{"formula": "BaPtPb", "sg": "P-6m2", "xc": "DFT-PBE", "density of states within about 0.2 eV of the Fermi level [states/eV per atom]": 0.637, "mean Fermi velocity [10⁵ m/s]": 5.419}
{"formula": "In5P2As2Sb", "sg": "I-4m2", "xc": "PBEsol0", "theoretical band gap [eV]": 0.97}
{"formula": "Mo3IrO8", "sg": "R-3", "case": "-0.8% biaxial strain in the (0001) plane", "xc": "PET-OMat-S (machine-learned potential)", "volume [Å³ per atom]": 10.6}
{"formula": "Ti2SSe3", "case": "sheet", "xc": "DFT (LDA)", "density of states within about 0.2 eV of the Fermi level [states/eV per atom]": 0.248}